Calculated properties

| compound | space group | case | functional | remark | result |
|---|---|---|---|---|---|
| bcc Fe(001) slab | - | 5.6 Å slab | DFT (PBEsol) | doubtful | mean distance to the nearest neighbour 2.407 Å; shortest distance between two atoms 2.407 Å |
| MoTaC₂(100) slab | Imm2 | 8.8 Å slab | DFT (PBEsol) | - | mean distance to the nearest neighbour 2.116 Å; distance between the film's outermost nuclei 7.269 Å; shortest distance between two atoms 2.000 Å |
| Ni₂CoSi₆(101̄0) slab | P3̄m1 | 6.6 Å slab | DFT (PBEsol) | - | mean distance to the nearest neighbour 2.275 Å; distance between the film's outermost nuclei 5.373 Å; shortest distance between two atoms 2.235 Å |
| SnAuNi₂(110) slab | Fm3̄m | 8.6 Å slab | DFT (PBEsol) | - | mean distance to the nearest neighbour 2.592 Å; distance between the film's outermost nuclei 6.976 Å; shortest distance between two atoms 2.563 Å |